According to DD-RSH-CAM, Sn(Bi) in BiMg2O2(PO4) in Pnma has an E(+1/0) - E_VBM of 2.50 eV, an E_CBM - E(+1/0) of 4.06 eV, an E(0/−1) - E_VBM of 3.53 eV and an E_CBM - E(0/−1) of 3.02 eV.

According to r²SCAN+rVV10, the BaCaZnP2(100) surface in Cmc21 (top layer BaCaZnP2, then BaCaZnP2) has a surface energy γ of 1.08 J m⁻².

At the HSE06 hybrid DFT level, N(S) in RhSF in P3m1 shows an E(+1/0) - E_VBM of 0.25 eV, an E_CBM - E(+1/0) of 1.80 eV, an E(0/−1) - E_VBM of 1.73 eV and an E_CBM - E(0/−1) of 0.32 eV.

At the r2SCAN meta-GGA level, the L12 triiron aluminide(110) surface in Pm-3m (top layer a half-occupied layer of Fe, then FeAl) shows a WF of 4.17 eV.

At the r2SCAN meta-GGA level, the N(O)-H(i) complex in alpha-alumina in R-3c shows an association energy (N(O)[+1] + H(i)[+1] → (N(O)–H(i))[+2], > 0 is attractive) of -0.32 eV, an association energy (N(O)[0] + H(i)[+1] → (N(O)–H(i))[+1], > 0 is attractive) of 0.54 eV, an association energy (N(O)[−1] + H(i)[+1] → (N(O)–H(i))[0], > 0 is attractive) of 2.42 eV and an association energy (N(O)[−1] + H(i)[−1] → (N(O)–H(i))[−2], > 0 is attractive) of -0.42 eV.

According to HSE06 hybrid DFT, the (11-1) surface of C2H8Cl2CuN4 in C2/c (ending in 3 N over H2N, from the bulk band edges) has an electron affinity of 4.22 eV.

At the HSE06 hybrid DFT level, the GeSb4S7(001) surface in P21/m (top layer S, then Sb, from the bulk band edges) shows an ionization potential of 5.79 eV.

According to r²SCAN with HSE06 band edges, H(i) in orthorhombic perovskite potassium calcium fluoride has an E(+1/−1) - E_VBM of 6.17 eV and an E_CBM - E(+1/−1) of 2.80 eV.

At the r²SCAN+rVV10 level, the BaCuScTe3(011) surface in Cmcm (top layer Cu, then 2 Te) shows a surface energy γ of 0.51 J m⁻².

According to r²SCAN with HSE06 band edges, Be(B) in silver orthoborate (Ag3BO3) in R-3c (remark: further charges may be stable) has an E(0/−1) - E_VBM of 0.86 eV and an E_CBM - E(0/−1) of 1.35 eV.

According to r2SCAN meta-GGA, the (100) surface of BaInNbO5 in C2/c (ending in O over O and BaInNbO) has a calculated band gap at the surface of 2.55 eV.

According to r²SCAN+rVV10, a random alloy of CuAlTeSe in I-42d has a formation energy from the elements of -0.55 eV/atom.